Computed values

crystal & space group & functional & result \\
\hline
CsCmPo2 & R-3m & r2SCAN+rVV10 & Cm–Po nearest-neighbor distance 3.23 angstrom; Cs–Po nearest-neighbor distance 3.85 angstrom \\
FrRbTe4 & P4/mmm & r2SCAN+rVV10 & shortest Te–Te distance 3.18 angstrom; Rb–Te nearest-neighbor distance 3.71 angstrom; Fr–Te nearest-neighbor distance 3.93 angstrom \\
CaIn2Ga & P4/mmm & DFT-r2SCAN & Ca–Ga nearest-neighbor distance 3.20 angstrom; shortest In–In distance 3.20 angstrom \\
Ni5Rh2 & C2/c & DFT-r2SCAN & shortest Ni–Ni distance 2.48 angstrom; Ni–Rh nearest-neighbor distance 2.49 angstrom \\
HfFeCoB2 & I-4m2 & DFT-r2SCAN & shortest B–B distance 1.79 angstrom; Co–B nearest-neighbor distance 2.17 angstrom; Fe–B nearest-neighbor distance 2.17 angstrom; Hf–B nearest-neighbor distance 2.55 angstrom \\
chalcophanite (ZnMn3O7·3H2O) & - & r2SCAN+U+rVV10 & O–H nearest-neighbor distance 0.98 angstrom; Mn–O nearest-neighbor distance 1.86 angstrom; Zn–O nearest-neighbor distance 2.06 angstrom \\
KEuCuH4 & P21/m & DFT-r2SCAN & Cu–H nearest-neighbor distance 1.60 angstrom; Eu–H nearest-neighbor distance 2.47 angstrom; K–H nearest-neighbor distance 2.81 angstrom \\
ThCo2GeC & Cmcm & DFT-r2SCAN & Co–C nearest-neighbor distance 1.79 angstrom; Co–Ge nearest-neighbor distance 2.46 angstrom; Th–C nearest-neighbor distance 2.68 angstrom \\
La8Rh3Ir & Cm & DFT-r2SCAN & La–Rh nearest-neighbor distance 2.77 angstrom; La–Ir nearest-neighbor distance 2.81 angstrom \\
Ga2CrTe4 & P-3m1 & r2SCAN+rVV10 & Ga–Te nearest-neighbor distance 2.61 angstrom; Cr–Te nearest-neighbor distance 2.79 angstrom \\
AgMg3Se4 & Pm-3m & DFT-r2SCAN & Ag–Se nearest-neighbor distance 2.74 angstrom; Mg–Se nearest-neighbor distance 2.74 angstrom \\
RbSbTe2 & R-3m & r2SCAN+rVV10 & Sb–Te nearest-neighbor distance 3.09 angstrom; Rb–Te nearest-neighbor distance 3.63 angstrom \\
ScHf4In5 & P4/mmm & DFT-r2SCAN & shortest Hf–Hf distance 3.11 angstrom; shortest In–In distance 3.11 angstrom; shortest Sc–Sc distance 3.11 angstrom \\
Y2PdGe & Amm2 & DFT-r2SCAN & Pd–Ge nearest-neighbor distance 2.78 angstrom; Y–Ge nearest-neighbor distance 2.97 angstrom; Y–Pd nearest-neighbor distance 2.97 angstrom \\
FrAlF4·2H2O & C2/c & DFT-r2SCAN & O–H nearest-neighbor distance 0.99 angstrom; H–F nearest-neighbor distance 1.58 angstrom; Al–F nearest-neighbor distance 1.79 angstrom; Fr–F nearest-neighbor distance 3.09 angstrom \\
TaW2Mo5 & I4/mmm & DFT-r2SCAN & shortest Mo–Mo distance 2.75 angstrom; Ta–Mo nearest-neighbor distance 2.75 angstrom; W–Mo nearest-neighbor distance 2.75 angstrom \\
Y4Pt9Al24 & P-1 & DFT-r2SCAN & Pt–Al nearest-neighbor distance 2.50 angstrom; Y–Al nearest-neighbor distance 3.06 angstrom \\
rhombohedral pyrochlore La3Zn2Sb3O14 & - & DFT-r2SCAN & Zn–O nearest-neighbor distance 1.88 angstrom; Sb–O nearest-neighbor distance 1.94 angstrom; La–O nearest-neighbor distance 2.42 angstrom \\
CeAmZr2O7 & Imma & r2SCAN+U & Zr–O nearest-neighbor distance 2.10 angstrom; Am–O nearest-neighbor distance 2.31 angstrom; Ce–O nearest-neighbor distance 2.33 angstrom \\
LaScAg & P4/nmm & DFT-r2SCAN & Sc–Ag nearest-neighbor distance 2.82 angstrom; La–Ag nearest-neighbor distance 2.95 angstrom \\
BaAgScS3 & P21/m & DFT-r2SCAN & Ag–S nearest-neighbor distance 2.49 angstrom; Sc–S nearest-neighbor distance 2.56 angstrom; Ba–S nearest-neighbor distance 3.14 angstrom \\
UMo2O8 & Pban & r2SCAN+U & Mo–O nearest-neighbor distance 1.70 angstrom; U–O nearest-neighbor distance 2.07 angstrom \\
YRh6As4 & P-6m2 & DFT-r2SCAN & Rh–As nearest-neighbor distance 2.41 angstrom; Y–As nearest-neighbor distance 3.03 angstrom \\
ScNi9Sb2 & P4/mmm & DFT-r2SCAN & shortest Ni–Ni distance 2.57 angstrom; Ni–Sb nearest-neighbor distance 2.57 angstrom; Sc–Ni nearest-neighbor distance 2.61 angstrom \\